First-principles data

compound	symmetry	case	functional	remark	result
monoclinic ordered BeSnAs<sub>1.5</sub>P<sub>0.5</sub>	No. 5	-	HSE06	-	valence band complexity factor N<sub>v</sub>*K* from HSE06 0.9; smallest eigenvalue of the HSE06 hole effective mass tensor 0.21 m_e; maximum effective mass of holes over all directions with the HSE06 hybrid functional 0.65 m_e; min[E<sub>VB1</sub>(k) − E<sub>VB2</sub>(k)] for the top two valence bands near the VBM (HSE06) 0.11 eV; assured HSE06 complexity factor for holes 0.9; assured valence-band density of states effective mass at the HSE06 level 0.29 m_e
orthorhombic barium palladium antimonide (BaPd<sub>2</sub>Sb)	No. 62	-	r2SCAN	-	volumetric mass density 8.09 g/cm^3; formation energy with respect to competing phases 20 meV per atom; cohesive energy (E<sub>coh</sub>) 4.01 eV per atom; DOS(E<sub>F</sub>) 0.30 per eV per atom
monoclinic As<sub>3</sub>GeInZn(010) surface	No. 8	-	r2SCAN+rVV10	-	specific surface energy 0.74 J/m2
orthorhombic zirconium oxide (Zr<sub>6</sub>O)	No. 17	(130)-oriented surface	r2SCAN	-	specific surface energy 1.88 J/m2
tetragonal indium aluminum antimonide (In<sub>2</sub>AlSb<sub>3</sub>)	No. 119	nitrogen interstitial	r2SCAN+rVV10, against HSE06's band edges	-	E<sub>A</sub> − E<sub>V</sub> 0.27 eV; ionization energy of the deepest defect level, measured from the nearer band edge 0.27 eV
Li5As4	C2/m	-	r2SCAN	-	volumetric mass density 3.46 g/cm^3; formation energy with respect to competing phases 15 meV per atom; cohesive energy (E<sub>coh</sub>) 2.76 eV per atom; DOS(E<sub>F</sub>) 0.15 per eV per atom
AlBMo MAB phase(010) surface	-	slab: large	the study of adsorption in BEEF-vdW (on RPBE's structures)	-	BEEF-vdW ensemble uncertainty in the C adsorption energy 0.27 eV; BEEF-vdW ensemble uncertainty in the O adsorption energy 0.36 eV; BEEF-vdW ensemble standard deviation of E<sub>ads</sub>(C) − E<sub>ads</sub>(O) 0.46 eV
rhombohedral gadolinium bismuth selenide (GdBiSe<sub>3</sub>)	No. 160	-	r2SCAN+rVV10	-	interlayer slip barrier per unit area 2.07 meV/Å²; sliding barrier ΔE<sub>slide</sub> (larger value if there are two inequivalent gaps) 2.07 meV/Å²
Fe5Ni7	C2/m	(31-2) surface	r2SCAN	-	specific surface energy 2.23 J/m2
orthorhombic protactinium manganese silicide (PaMnSi<sub>2</sub>)	No. 63	-	r2SCAN+rVV10	-	shear modulus G 74 GPa; Young's modulus 185 GPa
triclinic Cl<sub>48</sub>Cs<sub>8</sub>IrK<sub>8</sub>Pb<sub>15</sub>	No. 1	-	r2SCAN+rVV10	-	mean atomic volume 32.5 Å3/atom
C15 W<sub>2</sub>Zr	-	-	RPBE	−0.99 eV and −0.71 eV on other faces	H adsorption energy (RPBE) -0.96 eV